DFT results

crystal & space group & case & experimental value & method & remark & result \\
\hline
In2AlAsSb2 & F222 & +3% biaxial strain in the (001) plane, other dimensions held & - & TPSS & - & density of states within about 0.2 eV of the Fermi level 0.434 states/eV per atom; energy relative to the unstrained cell 15.35 meV/atom; mean in-plane stress, positive in tension 3.447 GPa \\
tetragonal TaNb2B2 & P4/mbm & +4.5% biaxial strain in the (001) plane, other dimensions held & - & LDA & - & density of states within about 0.2 eV of the Fermi level 0.338 states/eV per atom \\
Pb2HgSn2Te5 & P4mm & +2% biaxial strain in the (001) plane, other dimensions held & - & r²SCAN & doubtful: the k-mesh, or the interpolation on it, may be too coarse & density of states within about 0.2 eV of the Fermi level 0.308 states/eV per atom; energy relative to the unstrained cell 8.360 meV/atom; mean in-plane stress, positive in tension 2.007 GPa \\
hcp Y & P63/mmc & -0.75% uniaxial strain along [11-20] & - & r²SCAN+rVV10 & - & density of states within about 0.2 eV of the Fermi level 1.859 states/eV per atom; mean Fermi velocity 2.795 10⁵ m/s; energy relative to the unstrained cell 0.417 meV/atom; uniaxial stress, positive in tension -0.509 GPa \\
cubic NiFe & Pm-3m & - & Fe0.5Ni0.5 (alloy, Fm-3m): ordered moment = 2.6 μB (for Fe, neutron diffraction and magnetometry) & GGA-PBE & - & density of states within about 0.2 eV of the Fermi level 1.609 states/eV per atom; mean Fermi velocity 2.650 10⁵ m/s; spin polarisation near the Fermi level -79.32 %; largest spin moment on one atom 2.785 μB \\
tetragonal BaCuGaP2 & I-4m2 & - & - & GGA-PBE & doubtful & density of states within about 0.2 eV of the Fermi level 0.103 states/eV per atom \\
ZrN & P63/mmc & +3% biaxial strain in the (0001) plane, other dimensions held & - & LDA & - & density of states within about 0.2 eV of the Fermi level 0.251 states/eV per atom; energy relative to the unstrained cell 42.52 meV/atom; mean in-plane stress, positive in tension 18.51 GPa \\
tetragonal InGeSbTe4 & I-4m2 & - & - & r²SCAN & - & density of states within about 0.2 eV of the Fermi level 0.311 states/eV per atom \\